HSE06 hybrid DFT predicts that lithium fluoride (LiF) [P-6m2] has a calculated band gap of 11.35 eV. Experiment gives LiF (rock salt, Fm-3m) a band gap of 13.7 eV (mostly low-temperature values). r2SCAN+rVV10 gives ZrS2 [P63mc] an energy of formation of -1.79 eV per atom. Experiment gives ZrS2 (hexagonal, P-3m1) a formation enthalpy of -577.4 kJ/mol (298 K). HSE06+D3 predicts that rhombohedral cesium germanium bromide has a volume of 34.7 Å³ per atom. DD-r2SCANH with spin-orbit coupling predicts that LiZnIn2P3 [I-4m2] has a calculated band gap of 1.68 eV. r2SCAN meta-GGA predicts that NiIr5P [P4/mmm] has a net moment of 0.00 μB per atom. r2SCAN+rVV10 gives PtSbI [F-43m] a calculated least direct gap of 0.90 eV. r2SCAN+rVV10 gives clinocervantite (antimony tetroxide) an energy of formation of -1.57 eV per atom. Experimentally, Sb2O4 (phase not stated) has a formation enthalpy of -907.5 kJ/mol (298 K). HSEsol predicts that cesium tetraiodoaluminate (CsAlI4) [Pnna] has a calculated least direct gap of 4.33 eV, a calculated band gap with spin-orbit coupling of 4.18 eV, a density of 3.85 g/cm³ and an energy above competing phases of 17 meV/atom.